| Crystal | Symmetry | Method | Result |
|---|---|---|---|
| V3CP | Pnma | DFT (r2SCAN) | avg. Bader charge (V) 1.12 e; avg. Bader charge (C) -1.74 e; avg. Bader charge (P) -1.63 e |
| monoclinic ordered In₀.₅Ga₀.₅F₂ | C2/c | r2SCAN+rVV10 | avg. Bader charge (In) 0.93 e; avg. Bader charge (Ga) 2.18 e; avg. Bader charge (F) -0.78 e |
| monoclinic Ag₂AlTi₂S₆ | C2/m | DFT (r2SCAN) | avg. Bader charge (Ag) 0.47 e; avg. Bader charge (Al) 2.37 e; avg. Bader charge (Ti) 1.81 e; avg. Bader charge (S) -1.16 e |
| tetragonal Y₂MgGa₂ | P4/mbm | DFT (r2SCAN) | avg. Bader charge (Y) 1.52 e; avg. Bader charge (Mg) 0.98 e; avg. Bader charge (Ga) -2.01 e |